| crystal | space group | case | method | lowest zone-centre optic mode frequency (negative when imaginary) [1/cm] |
|---|---|---|---|---|
| cubic Laves phase YAl2 | - | lattice fixed to that of LuAl2 | r2SCAN | 177.8 |
| ScBN2 | P4/mmm | - | PET-OMAD-S (machine-learned potential) | -720.3 |